PBE run on Hf2Ti2C3N (R-3m), +1.5% uniaxial strain along [0001] finished: average transverse strain = -0.277 %
PBEsol run on argutite (GeO2), uniaxial [001] strain of +2% finished: average transverse strain = -0.704 %
PBEsol run on CoFe (R-3m, rhombohedral), uniaxial [0001] strain of -0.75% finished: average transverse strain = 0.270 %
PBE run on ordered Hf0.5Zr0.5Si0.5Ge0.5O4 (I-4m2, tetragonal), uniaxial [110] strain of -3% finished: average transverse strain = 1.087 %
PBEsol run on NaNbO3 (R3m, rhombohedral), uniaxial [0001] strain of -0.8% finished: average transverse strain = 0.224 %
r2SCAN run on TiMoN2 (P-6, hexagonal), uniaxial [11-20] strain of +2% finished: average transverse strain = -0.563 %
PBE run on NaLiTa2O6 (R3), +0.75% uniaxial strain along [0001] finished: average transverse strain = -0.189 %
PBE run on AuCuSn2 (P-3m1, trigonal), uniaxial [1-100] strain of -1.5% finished: average transverse strain = 0.642 %
PBEsol run on ordered YIn0.5Ga0.5O3 (P-6m2, hexagonal), uniaxial [1-100] strain of -1% finished: average transverse strain = 0.354 %
PBEsol run on TaWMo2C4 (P-6m2, hexagonal), uniaxial [1-100] strain of +1.5% finished: average transverse strain = -0.643 %
PBE run on La2YLuO6 (P3m1, trigonal), uniaxial [0001] strain of -0.5% finished: average transverse strain = 0.117 %
PBEsol run on TiRuIrAl (P4mm), -1.5% uniaxial strain along [001] finished: average transverse strain = 0.423 %
PBEsol run on ScTaSbP (P-6m2, hexagonal), uniaxial [0001] strain of +2.4% finished: average transverse strain = -0.944 %
r2SCAN run on ordered Si0.5Ge0.25Sn0.25 (P3m1, trigonal), uniaxial [0001] strain of +0.5% finished: average transverse strain = -0.085 %
PBEsol run on wurtzite ZnTe (P6_3mc, hexagonal), uniaxial [0001] strain of -1% (remark: doubtful) finished: average transverse strain = 0.238 %
PBEsol run on In2GaSb3 (P3m1, trigonal), uniaxial [0001] strain of -2% finished: average transverse strain = 0.518 %
PBEsol run on Sr2ZrSnO6 (I4/m, tetragonal), uniaxial [001] strain of -1.6% finished: average transverse strain = 0.472 %
PBE run on MnCoNi6 (P4/mmm, tetragonal), uniaxial [001] strain of -3% finished: average transverse strain = 1.170 %
PBEsol run on beta-MnO2, uniaxial [110] strain of +0.75% finished: average transverse strain = -0.121 %
r2SCAN run on ordered In0.5Al0.5Sb (P3m1, trigonal), uniaxial [11-20] strain of -1% finished: average transverse strain = 0.244 %
PBE run on TaMo3As4 (P-6m2, hexagonal), uniaxial [0001] strain of -1% finished: average transverse strain = 0.401 %
PBE+D3(BJ) run on ordered Cd0.5Hg0.5BrI (P-4m2, tetragonal), uniaxial [110] strain of +1% finished: average transverse strain = -0.447 %
PBE run on MnFe2Pt (Pmm2, orthorhombic), uniaxial [010] strain of +3% finished: average transverse strain = -1.115 %
PBE run on ordered Ba0.5Ca0.5TiO3 (P4mm, tetragonal), uniaxial [110] strain of +2% finished: average transverse strain = -1.851 %
PBEsol run on TaInS2 (P-6m2, hexagonal), uniaxial [1-100] strain of +0.5% finished: average transverse strain = -0.079 %
PBEsol run on ordered Ge0.625Si0.375 (P3m1, trigonal), uniaxial [1-100] strain of +3.6% finished: average transverse strain = -0.658 %
PBE+D3(BJ) run on Se (P3121), +2% uniaxial strain along [11-20] finished: average transverse strain = -0.468 %
PBEsol run on Ba4HfO6 (R-3c, rhombohedral), uniaxial [0001] strain of +0.5% finished: average transverse strain = -0.129 %
PBEsol run on kesterite MgCu2SnS4, uniaxial [001] strain of +1.5% finished: average transverse strain = -0.611 %
PBEsol run on ordered CuSe0.5Te0.5 (P-6m2, hexagonal), uniaxial [0001] strain of -0.8% finished: average transverse strain = 0.293 %
PBE run on ordered In0.5Al0.5P0.5As0.5 (P3m1, trigonal), uniaxial [11-20] strain of +1.5% finished: average transverse strain = -0.380 %
PBEsol run on Ga2NP (R3m), -2.4% uniaxial strain along [0001] finished: average transverse strain = 0.582 %